DFT results

r²SCAN run on Mg10GeBi (C2), +2.4% biaxial strain in the (001) plane, other dimensions held finished: average DOS within approximately ±0.4 eV of the Fermi level = 0.420 states/eV per atom
GGA-PBE run on orthorhombic TaW3GeSi7 (Imm2, #44) finished: average DOS within approximately ±0.4 eV of the Fermi level = 0.242 states/eV per atom
GGA-PBEsol run on monoclinic IrPt3Si4 (Cm, #8), -1.5% uniaxial strain along [001] finished: average DOS within approximately ±0.4 eV of the Fermi level = 0.216 states/eV per atom, ΔE vs. the undeformed cell = 2.400 meV per atom, uniaxial stress (+ tensile, − compressive) = -3.441 GPa
optB86b-vdW run on RuCo2IrSi8 (Pmmm) finished: average DOS within approximately ±0.4 eV of the Fermi level = 0.376 states/eV per atom